Task: estimate the HSE06 on r2SCAN geometries result for an O atom (bonded to 4 In; 3.32 Å from the defect) at an O vacancy (charge 0; the missing O was bonded to 3 In; nearest metals In at 1.9 Å, In at 2.4 Å, In at 3.1 Å, In at 3.7 Å and In at 3.8 Å) in amorphous In2O3 (remark: such values missed their lab check; a learned potential made the glass; the structure isn't a minimum in HSE06; it may ionize in a larger cell; includes a lasting rearrangement of the glass).
Answer: NQCC C_Q for ¹⁷O -2.58 MHz

Task: estimate the r2SCAN result for an O atom (bonded to 1 In and 2 Ga; 3.59 Å from the defect) at interstitial H (charge -1; as a hydroxyl; nearest metals Ga at 2.3 Å, Zn at 2.6 Å, Ga at 2.7 Å, Ga at 3.0 Å and In at 3.6 Å) in low-density non-crystalline InGaZnO4 (mass density 5.24 g/cm³) (remark: such values missed their lab check; a learned potential made the glass; metals trap two of the electrons, and in HSE06 such forms are almost never as stable as charge +1).
Answer: NQCC C_Q for ¹⁷O 4.96 MHz and EFG asymmetry parameter η 0.50

Q: What does HSE06 on r2SCAN geometries give for an O atom (bonded to 3 In and 1 Zn; 2.90 Å from the defect) at an O vacancy (charge 0; the missing O was bonded to 3 In and 1 Zn; nearest metals In at 2.0 Å, In at 2.4 Å, Zn at 2.6 Å, In at 2.8 Å and Zn at 3.4 Å) in non-crystalline In-Zn oxide of metal composition In:Zn = 1:1 (remark: such values missed their lab check; a learned potential made the glass)?
A: The NQCC C_Q for ¹⁷O is -1.67 MHz.

Task: estimate the r2SCAN result for an O atom (bonded to 2 In and 2 Zn at 1.94 to 2.37 Å) in amorphous In-Ga-Zn oxide (In:Ga:Zn = 5:1:3) (defect-free, quenched sample 4) (remark: such values missed their lab check; a learned potential made the glass).
Answer: NQCC C_Q for ¹⁷O 2.37 MHz and EFG asymmetry parameter η 0.61

Task: estimate the LAK on r2SCAN geometries result for an O atom (bonded to 3 In and 1 Zn; 3.64 Å from the defect) at interstitial H (charge +1; as a hydroxyl; nearest metals Zn at 2.5 Å, In at 2.6 Å, In at 2.7 Å, In at 3.1 Å and Ga at 3.2 Å) in amorphous In-Ga-Zn oxide (In:Ga:Zn = 5:1:6) (remark: such values missed their lab check; a learned potential made the glass; the sign means little, as η is near 1).
Answer: NQCC C_Q for ¹⁷O -2.24 MHz

Task: estimate the r2SCAN result for an O atom (bonded to 2 In and 1 Ga; 2.84 Å from the defect) at interstitial H (charge -1; as H on metal; nearest metals In at 1.9 Å, In at 2.1 Å, In at 3.0 Å, Zn at 3.3 Å and Ga at 3.6 Å) in amorphous indium gallium zinc oxide with an atomic ratio of In:Ga:Zn = 4:2:3 (remark: such values missed their lab check; a learned potential made the glass; usually not the lowest form at this charge).
Answer: NQCC C_Q for ¹⁷O 6.07 MHz and EFG asymmetry parameter η 0.49

Task: estimate the HSE06 on r2SCAN geometries result for an O atom (bonded to 2 Ga and 1 Zn at 1.84 to 2.01 Å) (the lower in coupling of 2 such) in amorphous In-Ga-Zn oxide (In:Ga:Zn = 1:3:2) (defect-free, quenched sample 2) (remark: such values missed their lab check; a learned potential made the glass).
Answer: NQCC C_Q for ¹⁷O 5.08 MHz

Task: estimate the LAK on r2SCAN geometries result for an O atom (bonded to 2 In and 1 Zn; 3.98 Å from the defect) at interstitial H (charge -1; as H on metal; nearest metals Zn at 1.8 Å, In at 1.9 Å, Zn at 2.9 Å, Ga at 3.0 Å and Zn at 3.2 Å) in amorphous indium gallium zinc oxide with an atomic ratio of In:Ga:Zn = 1:1:2 (remark: such values missed their lab check; a learned potential made the glass; usually not the lowest form at this charge).
Answer: NQCC C_Q for ¹⁷O 3.72 MHz

Task: estimate the r2SCAN result for an O atom (bonded to 1 In and 2 Ga; 3.38 Å from the defect) at an O vacancy (charge +2; the missing O was bonded to 1 Ga and 3 Zn; nearest metals Zn at 2.1 Å, Zn at 2.4 Å, Ga at 2.5 Å, Ga at 2.9 Å and Zn at 3.2 Å) in amorphous indium gallium zinc oxide with an atomic ratio of In:Ga:Zn = 1:3:6 (remark: such values missed their lab check; a learned potential made the glass; the structure isn't a minimum in HSE06; includes a lasting rearrangement of the glass).
Answer: NQCC C_Q for ¹⁷O 4.79 MHz and EFG asymmetry parameter η 0.66

Task: estimate the r2SCAN with semicore states result for an O atom (bonded to 3 Ga at 1.83 to 1.93 Å) in amorphous Ga2O3 (melt-quench model no. 4, without defects) (remark: such values missed their lab check; a learned potential made the glass).
Answer: NQCC C_Q for ¹⁷O 4.87 MHz

Q: What does LAK on r2SCAN geometries give for an O atom (bonded to 1 In and 2 Ga; 2.96 Å from the defect) at an O vacancy (charge 0; the missing O was bonded to 1 In, 1 Ga and 1 Zn; nearest metals Ga at 1.6 Å, Zn at 1.6 Å, In at 2.0 Å, In at 3.5 Å and Ga at 3.6 Å) in amorphous indium gallium zinc oxide with an atomic ratio of In:Ga:Zn = 2:1:2 (remark: such values missed their lab check; a learned potential made the glass)?
A: The NQCC C_Q for ¹⁷O is -3.35 MHz.

Q: What does LAK on r2SCAN geometries give for an O atom (bonded to 4 In; 3.64 Å from the defect) at an O vacancy (charge 0; the missing O was bonded to 1 In and 2 Ga; nearest metals Ga at 1.6 Å, Ga at 1.6 Å, In at 2.1 Å, Zn at 3.2 Å and In at 3.2 Å) in amorphous In-Ga-Zn oxide (In:Ga:Zn = 2:1:1) (remark: such values missed their lab check; a learned potential made the glass)?
A: The NQCC C_Q for ¹⁷O is -2.33 MHz.

Task: estimate the LAK on r2SCAN geometries result for an O atom (bonded to 4 Zn at 1.87 to 2.26 Å) in amorphous In-Zn oxide (In:Zn = 1:3) (defect-free, quenched sample 3) (remark: such values missed their lab check; a learned potential made the glass).
Answer: NQCC C_Q for ¹⁷O 1.67 MHz

Q: What does LAK on r2SCAN geometries give for an O atom (bonded to 1 In and 2 Ga; 3.64 Å from the defect) at interstitial H (charge +1; as a hydroxyl; nearest metals In at 2.6 Å, Zn at 2.7 Å, In at 2.7 Å, Ga at 2.7 Å and In at 2.8 Å) in amorphous In-Ga-Zn oxide (In:Ga:Zn = 3:1:1) (remark: such values missed their lab check; a learned potential made the glass)?
A: The NQCC C_Q for ¹⁷O is 5.62 MHz.

Task: estimate the HSE06 on r2SCAN geometries result for an O atom (bonded to 2 In and 1 Ga at 1.81 to 2.09 Å) in amorphous In-Ga-Zn oxide (In:Ga:Zn = 2:2:1) (defect-free, quenched sample 6) (remark: such values missed their lab check; a learned potential made the glass).
Answer: NQCC C_Q for ¹⁷O 5.47 MHz

Task: estimate the r2SCAN result for an O atom (bonded to 2 In and 2 Ga; 3.48 Å from the defect) at interstitial H (charge -1; as a hydroxyl; nearest metals Ga at 2.5 Å, In at 2.6 Å, Ga at 2.8 Å, In at 3.2 Å and In at 3.3 Å) in non-crystalline In-Ga oxide of metal composition In:Ga = 1:1 (remark: such values missed their lab check; a learned potential made the glass; metals trap two of the electrons, and in HSE06 such forms are almost never as stable as charge +1).
Answer: NQCC C_Q for ¹⁷O 1.97 MHz and EFG asymmetry parameter η 0.56

Task: estimate the HSE06 on r2SCAN geometries result for an O atom (bonded to 4 In at 2.10 to 2.23 Å) in amorphous In-Ga-Zn oxide (In:Ga:Zn = 4:1:1) (defect-free, quenched sample 2) (remark: such values missed their lab check; a learned potential made the glass; the sign means little, as η is near 1).
Answer: NQCC C_Q for ¹⁷O 2.73 MHz

Q: What does HSE06 on r2SCAN geometries give for an O atom (bonded to 2 In and 1 Zn; to 3 In and 1 Zn without the defect; 1.49 Å from the defect) at an O vacancy holding two H (charge +2; as one H on metal and a hydroxyl; the missing O was bonded to 3 In and 1 Zn; nearest metals In at 1.9 Å, In at 2.3 Å, Zn at 2.6 Å, In at 2.8 Å and In at 3.4 Å) in amorphous indium gallium zinc oxide with an atomic ratio of In:Ga:Zn = 10:1:1 (remark: such values missed their lab check; a learned potential made the glass)?
A: The NQCC C_Q for ¹⁷O is 2.86 MHz.

Task: estimate the r2SCAN result for an O atom (bonded to 2 In, 1 Ga and 1 Zn at 1.93 to 2.27 Å) in amorphous indium gallium zinc oxide with an atomic ratio of In:Ga:Zn = 1:2:1 (melt-quench model no. 2, without defects) (remark: such values missed their lab check; a learned potential made the glass).
Answer: NQCC C_Q for ¹⁷O -1.93 MHz and EFG asymmetry parameter η 0.52

Q: What does r2SCAN give for an O atom (bonded to 1 In, 2 Ga and 1 Zn; 2.94 Å from the defect) at an O vacancy holding one H (charge -1; as H on metal; the missing O was bonded to 2 In, 1 Ga and 1 Zn; nearest metals Zn at 1.9 Å, Ga at 2.0 Å, In at 2.1 Å, In at 2.4 Å and Ga at 3.4 Å) in amorphous In-Ga-Zn oxide (In:Ga:Zn = 3:1:2) (remark: such values missed their lab check; a learned potential made the glass; it may ionize in a larger cell; metals trap two of the electrons, and in HSE06 such forms are almost never as stable as charge +1)?
A: The NQCC C_Q for ¹⁷O is 2.56 MHz and the EFG asymmetry parameter η is 0.76.

Q: What does HSE06 on r2SCAN geometries give for an O atom (bonded to 2 In and 1 Ga; 2.52 Å from the defect) at interstitial H (charge -1; as H on metal; nearest metals In at 1.9 Å, In at 2.0 Å, Ga at 2.8 Å, Ga at 3.2 Å and In at 3.4 Å) in non-crystalline In-Ga oxide of metal composition In:Ga = 3:1 (remark: such values missed their lab check; a learned potential made the glass; usually not the lowest form at this charge)?
A: The NQCC C_Q for ¹⁷O is 5.33 MHz.